{"compound": "Na2HfSnSe4", "space_group": "P2/m, #10", "method": "r²SCAN+rVV10", "plasma frequency [eV]": 0.33, "rms Fermi velocity [×10⁵ m/s]": 1.98, "resistivity times mean free path [×10⁻¹⁶ Ω m²]": 977, "lowest plasma frequency [eV]": 0.15, "highest plasma frequency [eV]": 0.40, "resistivity times mean free path along best axis [×10⁻¹⁶ Ω m²]": 645}
{"compound": "Sc3BBi", "space_group": "Cmmm, #65", "method": "r2SCAN", "plasma frequency [eV]": 2.14, "rms Fermi velocity [×10⁵ m/s]": 2.77, "resistivity times mean free path [×10⁻¹⁶ Ω m²]": 32.5, "lowest plasma frequency [eV]": 1.94, "highest plasma frequency [eV]": 2.43, "resistivity times mean free path along best axis [×10⁻¹⁶ Ω m²]": 24.8}
{"compound": "Au2Zn3", "space_group": "Cmcm, #63", "method": "r2SCAN", "plasma frequency [eV]": 7.63, "rms Fermi velocity [×10⁵ m/s]": 12.5, "resistivity times mean free path [×10⁻¹⁶ Ω m²]": 11.0, "lowest plasma frequency [eV]": 6.45, "highest plasma frequency [eV]": 8.72, "resistivity times mean free path along best axis [×10⁻¹⁶ Ω m²]": 8.86}
{"compound": "Y6Ag5In", "space_group": "Cmmm, #65", "method": "r2SCAN", "plasma frequency [eV]": 3.27, "rms Fermi velocity [×10⁵ m/s]": 4.11, "resistivity times mean free path [×10⁻¹⁶ Ω m²]": 20.3, "lowest plasma frequency [eV]": 3.00, "highest plasma frequency [eV]": 3.41, "resistivity times mean free path along best axis [×10⁻¹⁶ Ω m²]": 19.1}
{"compound": "LaScNi4", "space_group": "F-43m, #216", "method": "r2SCAN", "plasma frequency [eV]": 2.63, "rms Fermi velocity [×10⁵ m/s]": 3.31, "resistivity times mean free path [×10⁻¹⁶ Ω m²]": 25.3}
{"compound": "SrCaRhGa", "space_group": "R3m, #160", "method": "r²SCAN+rVV10", "plasma frequency [eV]": 4.02, "rms Fermi velocity [×10⁵ m/s]": 5.35, "resistivity times mean free path [×10⁻¹⁶ Ω m²]": 17.2, "lowest plasma frequency [eV]": 3.49, "highest plasma frequency [eV]": 4.27, "resistivity times mean free path along best axis [×10⁻¹⁶ Ω m²]": 16.1}
{"compound": "Ti6IrAu", "space_group": "Pm-3, #200", "method": "r2SCAN", "plasma frequency [eV]": 3.00, "rms Fermi velocity [×10⁵ m/s]": 2.77, "resistivity times mean free path [×10⁻¹⁶ Ω m²]": 16.3, "spin polarisation of current [%]": 18}
{"compound": "SrCu3Ga2", "space_group": "Cmcm, #63", "method": "r2SCAN", "plasma frequency [eV]": 3.84, "rms Fermi velocity [×10⁵ m/s]": 4.81, "resistivity times mean free path [×10⁻¹⁶ Ω m²]": 18.0, "lowest plasma frequency [eV]": 3.46, "highest plasma frequency [eV]": 4.38, "resistivity times mean free path along best axis [×10⁻¹⁶ Ω m²]": 14.9}